DFT-r2SCAN gives Mg2Pt3O8 (C2/m) a highest polar longitudinal frequency of 722 cm-1.

r²SCAN+rVV10 and r²SCAN predicts that HgCd2Se2S (Cmc21) has a largest shear thickness coupling k2 of 5.2 %, a largest clamped film e31f of 0.53 C/m² and a largest harvesting figure of 2.4 GPa.